Simulation summary

Calculations on the Fe-Co-Ni compound Fe8CoNi3 (space group No. 12) with PBEsol (remark: doubtful: the cell and its end members may not have kept one structure) yield an alloy formation enthalpy from the I4/mmm parent compounds Fe2Co and Fe2Ni of 4.286 meV atom⁻¹.